melt-quenched amorphous InGaZnO4 (quench rate 270 K/ps), O atom (bonded to 3 In and 1 Zn; 3.17 Å from the defect) at interstitial H (charge +1; as a hydroxyl; nearest metals Ga at 2.5 Å, Ga at 2.6 Å, Ga at 2.7 Å, In at 2.8 Å and Zn at 2.8 Å); DFT-r2SCAN (remark: such values missed their lab check; a learned potential made the glass); ¹⁷O QCC (C_Q) -3.58 MHz; EFG asymmetry parameter η 0.19
amorphous 5:1:6 indium-gallium-zinc oxide, O atom (bonded to 4 Zn; 3.38 Å from the defect) at interstitial H (charge -1; as a hydroxyl; nearest metals Zn at 2.4 Å, Ga at 2.5 Å, Zn at 2.6 Å, In at 2.8 Å and In at 3.0 Å); DFT-r2SCAN (remark: such values missed their lab check; a learned potential made the glass; it may ionize in a larger cell; metals trap two of the electrons, and in HSE06 such forms are almost never as stable as charge +1); ¹⁷O QCC (C_Q) -1.76 MHz; EFG asymmetry parameter η 0.88
amorphous 1:1:4 indium-gallium-zinc oxide, O atom (bonded to 1 In, 1 Ga and 2 Zn at 1.90 to 2.17 Å), defect-free, melt-quenched sample 1; HSE06 on r2SCAN geometries (remark: such values missed their lab check; a learned potential made the glass); ¹⁷O QCC (C_Q) -2.13 MHz
amorphous In-Ga-Zn oxide (In:Ga:Zn = 4:1:1), O atom (bonded to 4 In at 2.11 to 2.32 Å), defect-free, quenched sample 1; r2SCAN with semicore states (remark: such values missed their lab check; a learned potential made the glass); ¹⁷O QCC (C_Q) 2.58 MHz
glassy Ga2O3, O atom (bonded to 3 Ga; 2.83 Å from the defect) (the higher in coupling of 2 such) at an O vacancy holding one H (charge +1; as H on metal; the missing O was bonded to 3 Ga; nearest metals Ga at 1.8 Å, Ga at 2.0 Å, Ga at 2.9 Å, Ga at 3.0 Å and Ga at 3.4 Å); HSE06 on r2SCAN geometries (remark: such values missed their lab check; a learned potential made the glass); ¹⁷O QCC (C_Q) 5.37 MHz
amorphous 4:2:3 indium-gallium-zinc oxide, O atom (neighbours Ga at 1.81 Å (which has 4 O), Zn at 2.03 Å (4 O), In at 2.04 Å (6 O); 2.33 Å from the defect) at interstitial H (charge -1; as H on metal; nearest metals Zn at 1.6 Å, Zn at 2.0 Å, Ga at 2.5 Å, In at 3.2 Å and In at 3.2 Å); LAK on r2SCAN geometries (remark: such values missed their lab check; a learned potential made the glass; usually not the lowest form at this charge); ¹⁷O QCC (C_Q) -3.47 MHz; EFG asymmetry parameter η 0.74
amorphous Ga-Zn oxide (Ga:Zn = 2:1), O atom (bonded to 1 Ga and 2 Zn at 1.80 to 1.93 Å) (the 3rd highest in coupling of 3 such), defect-free, quenched sample 2; DFT-r2SCAN (remark: such values missed their lab check; a learned potential made the glass); ¹⁷O QCC (C_Q) 5.11 MHz; EFG asymmetry parameter η 0.56
amorphous In-Ga oxide (In:Ga = 3:1), O atom (bonded to 4 In; 3.09 Å from the defect) at an O vacancy holding two H (charge 0; as two H on metals; the missing O was bonded to 3 In; nearest metals In at 1.9 Å, In at 2.1 Å, In at 2.1 Å, In at 3.7 Å and In at 3.7 Å); LAK on r2SCAN geometries (remark: such values missed their lab check; a learned potential made the glass); ¹⁷O QCC (C_Q) -1.39 MHz
amorphous In2O3, O atom (bonded to 3 In; 2.97 Å from the defect) at an O vacancy (charge +2; the missing O was bonded to 4 In; nearest metals In at 2.3 Å, In at 2.5 Å, In at 2.5 Å, In at 2.6 Å and In at 3.1 Å); HSE06 on r2SCAN geometries (remark: such values missed their lab check; a learned potential made the glass); ¹⁷O QCC (C_Q) 6.40 MHz
amorphous In-Zn mixed oxide with a molar In-to-Zn ratio of 1:3, O atom (bonded to 1 In and 3 Zn at 1.93 to 2.16 Å), defect-free, melt-quenched sample 2; LAK on r2SCAN geometries (remark: such values missed their lab check; a learned potential made the glass); ¹⁷O QCC (C_Q) -1.70 MHz
amorphous 3:1:2 indium-gallium-zinc oxide, O atom (neighbours Zn at 1.95 Å (which has 4 O), In at 2.04 Å (5 O), In at 2.08 Å (5 O); 3.53 Å from the defect) at an O vacancy holding one H (charge -1; as H on metal; the missing O was bonded to 1 In, 1 Ga and 2 Zn; nearest metals Zn at 1.9 Å, Ga at 1.9 Å, Zn at 2.4 Å, In at 3.2 Å and Ga at 3.4 Å); DFT-r2SCAN (remark: such values missed their lab check; a learned potential made the glass; it may ionize in a larger cell; metals trap two of the electrons, and in HSE06 such forms are almost never as stable as charge +1); ¹⁷O QCC (C_Q) 5.46 MHz; EFG asymmetry parameter η 0.14
amorphous In-Ga-Zn oxide (In:Ga:Zn = 10:1:1), O atom (bonded to 3 In and 1 Zn; 3.20 Å from the defect) at interstitial H (charge -1; as a hydroxyl; nearest metals In at 2.6 Å, Zn at 2.6 Å, In at 2.7 Å, In at 2.8 Å and Zn at 2.9 Å); LAK on r2SCAN geometries (remark: such values missed their lab check; a learned potential made the glass; it may ionize in a larger cell; metals trap two of the electrons, and in HSE06 such forms are almost never as stable as charge +1); ¹⁷O QCC (C_Q) 3.15 MHz